| crystal | symmetry | case | method | θD from elastic constants [K] |
|---|---|---|---|---|
| Ni2Pd2Si | Cmmm | 1/1 superlattice | PET-OMat-S (machine-learned potential) | 330.2 |
| ZrTiMo2Mg2C2 | P3m1 | 1/1 superlattice | PET-OMat-S (machine-learned potential) | 427.9 |
| Sr4AgAuO4F2 | C2/m | - | SevenNet-l3i5 (machine-learned potential) | 212.5 |
| NbGeO4 | Cmmm | 1/1 superlattice | MACE-MPA-0 (machine-learned potential) | 601.2 |